{"compound": "monoclinic CaK2O4Sn", "space_group": "P2/m, monoclinic", "system": "sulfur atom occupying an oxygen lattice site (S_{O}) (next to 1 Ca and 2 Sn), on 1 of 16 sublattice sites", "method": "r²SCAN", "substitution energy [eV]": 2.48}
{"compound": "tetragonal ordered In0.2Ga0.8As", "space_group": "I-4m2, tetragonal", "method": "SevenNet-l3i5 (machine-learned potential)", "elastic constant C44 [GPa]": 33.76, "Poisson's ratio (Hill average)": 0.289, "Vickers hardness (empirical estimate) [GPa]": 4.230, "longitudinal speed of sound in a polycrystal [km/s]": 4.296, "transverse speed of sound in a polycrystal [km/s]": 2.340, "elastic Debye temperature [K]": 266.0}
{"compound": "cubic Al4CuInO8", "space_group": "F-43m, cubic", "system": "neutral copper-on-aluminum antisite defect (Cu_{Al}), 56-atom supercell, referenced to the pure elements", "method": "HSE", "remark": "doubtful: it includes the strain energy of another functional's geometry", "formation energy [eV]": 5.99}
{"compound": "tetragonal As3Ni4Y2Zn", "space_group": "P-4m2, tetragonal", "system": "neutral missing arsenic atom (V_{As}) (4-fold site), 30-atom supercell, referenced to the pure elements", "method": "r²SCAN", "formation energy [eV]": 3.26}
{"compound": "cubic Ag2AlY", "space_group": "Fm-3m, cubic", "system": "(110) face, 7.1 Å thick film", "method": "r²SCAN", "mean distance to the nearest neighbour [Å]": 2.873, "distance between the film's outermost nuclei [Å]": 5.051, "shortest distance between two atoms [Å]": 2.841}
{"compound": "orthorhombic AgCu2PS4", "space_group": "Pmn21, orthorhombic", "system": "selenium atom occupying a sulfur lattice site (Se_{S}) (site 1 of 3), on 1 of 16 sublattice sites", "method": "r2SCAN+D3(BJ)-ATM", "substitution energy [eV]": 0.48}
{"compound": "monoclinic Ag4Ge2La3Sn2", "space_group": "C2/m, monoclinic", "method": "MACE-MPA-0 (machine-learned potential)", "formation energy [eV/atom]": -0.61}
{"compound": "trigonal CN2Nb2Ta", "space_group": "P3m1, trigonal", "system": "neutral niobium-on-tantalum antisite defect (Nb_{Ta}) (site 2 of 2), supercell of 48 atoms", "method": "r²SCAN", "mean outward shift of the defect site's first shell of neighbours [Å]": 0.011, "largest shift of a host atom [Å]": 0.016}
{"compound": "Cu3Au-type Ir3Ta", "system": "(311) face, 5.9 Å thick film", "method": "MACE-MPA-0 (machine-learned potential)", "surface energy [J/m2]": 3.12}
{"compound": "tetragonal ordered Mg0.5Cd0.5Se", "space_group": "P-4m2, tetragonal", "system": "antimony atom occupying a selenium lattice site (Sb_{Se}), on 1 of 16 sublattice sites", "method": "PBEsol+D3(BJ)+SOC", "remark": "doubtful: the moment doesn't fit the electron count, so bands are partly filled on this k-mesh", "calculated widest gap near the Fermi level [eV]": 0.568, "calculated gap between filled and empty levels [eV]": 0.000}
{"compound": "Ga3RhSc4", "system": "(110) film, approximately 9 Å thick", "method": "HSE", "density of states within about 0.2 eV of the Fermi level [states/eV per atom]": 0.538}
{"compound": "monoclinic C2HfMo2N2Ta", "space_group": "C2/m, monoclinic", "method": "optPBE-vdW", "remark": "doubtful: it includes the strain energy of another functional's geometry", "formation energy [eV/atom]": -0.64}